Calculated properties

| formula | space group | case | functional | remark | result |
|---|---|---|---|---|---|
| Nb2S6Ta | #162 | - | DFT (PBE) | - | magnetization M 0.0 μB/atom |
| AgBiCu2I6 | C2 | - | r2SCAN+rVV10 | - | magnetization M 0.0 μB/atom |
| Co2PtTi | #123 | kelvin: 600 | PBEsol+DMFT at 600 K | - | spectral weight on magnetic ions normalised to the total at the poorer edge of the DMFT energy gap, assigned 0 if there is no gap or a broad band sets it 0.0 % |
| AgGaS4Si | #82 | - | r2SCAN meta-GGA | - | high-frequency dielectric constant ε_∞ (r2SCAN) 5.53 |
| Co3LiMn3P4 | #187 | - | DFT-LDA | - | D_calc 6.58 g/cm³; N(E_F) 0.62 per eV per atom |
| H5LiO6Te | #1 | no spin | r2SCAN+rVV10 | - | D_calc 3.46 g/cm³; E_coh 3.75 eV per atom |
| Ca2CuO3 | Immm | - | HSE06+D3 | - | E_f -2.4 eV per atom |
| LiNi2TeO6 | Pc | - | r2SCAN meta-GGA | the magnetic order is undecided | magnetization M 0.0 μB/atom |
| IMn2Sb | #99 | - | r2SCAN+rVV10 | - | theoretical min. direct gap 0.81 eV |
| Br3GaS3Se3 | #12 | - | r2SCAN+D4 | - | D_calc 3.28 g/cm³; energy relative to competing phases 25 meV/atom |
| CdZr3 | #221 | - | r2SCAN+rVV10 | - | E_f -0.1 eV per atom |
| Cs2KInP2 | Ibam | - | r2SCAN meta-GGA | - | E_f -0.6 eV per atom |
| As2KTe | #62 | - | r2SCAN+rVV10 | - | magnetization M 0.0 μB/atom |
| F6FeLiRb2 | #225 | bands: r2scan | constrained RPA (on r2SCAN's bands without spin) | - | Hubbard parameter U of the frontier d bands in the constrained random-phase approximation 6.5 eV; J_H (cRPA, frontier d bands) 0.53 eV; frontier d-band interaction-to-bandwidth ratio U/W (cRPA) 2.51; energy cost of moving an electron between two ions divided by the hopping broadening of its orbitals 33.11 |
| K2RuSbO6 | P4/mmm | - | r2SCAN meta-GGA | - | D_calc 5.45 g/cm³; E_coh 4.27 eV per atom; N(E_F) 0.034 per eV per atom |
| LaMoO4 | #88 | - | r2SCAN meta-GGA | the magnetic order is undecided | maximum local magnetic moment 0.43 μ_B; magnetization 0.14 T; energy change from FM to the most stable non-FM ordering 0.0 meV per magnetic atom |
| Cl7Cs6Gd2I5 | #1 | - | DFT (PBE) | - | magnetization M 0.7 μB/atom |
| In2Te4V | #164 | - | r2SCAN linear response | - | magnon bandwidth from linear-response theory 45 meV; Weiss temperature from linear-response exchange parameters 162 K |
| Ga3Gd6Pd | #38 | - | r2SCAN meta-GGA | the magnetic order is undecided | magnetization M 4.8 μB/atom |
| AgAsCl6Cs2 | #99 | - | r2SCAN meta-GGA | - | high-frequency dielectric constant ε_∞ (r2SCAN) 4.61 |
| La3MgAlS7 | P63 | no spin | HSE06 hybrid DFT | - | theoretical min. direct gap 3.64 eV; D_calc 4.16 g/cm³ |
| BrCl4Rb2Sb | #1 | - | r2SCAN+rVV10 | - | energy relative to competing phases 23 meV/atom |
| MnZn2As2 | Pmmn | - | HSE06 hybrid DFT | - | theoretical min. direct gap 0.97 eV; D_calc 5.34 g/cm³ |
| TiBr2Cl | P-1 | - | r2SCAN+rVV10 | - | D_calc 3.77 g/cm³; energy relative to competing phases 0 meV/atom; E_coh 3.92 eV per atom |